{"formula": "Mg₃TiZn₈", "sg": "P3m1, trigonal", "case": "Sn at the Mg position (next to 4 Mg and 12 Zn), substitution level 1/9", "xc": "DFT (PBEsol)", "density of states within about 0.4 eV of the Fermi energy [states/eV per atom]": 0.517}